Computed values

arsenic vacancy with O added, close to the interface between Al2O3 and As-terminated In0.5Ga0.5As(001), 1.1 Å into the In0.5Ga0.5As from interface 1, the upper As-terminated (001) face of In0.5Ga0.5As against Al2O3 | HSE06 hybrid DFT (remark: one site in one model; one charge is only metastable; this method missed its lab check) | transition level above valence band of In0.5Ga0.5As (+1/0): 1.03 eV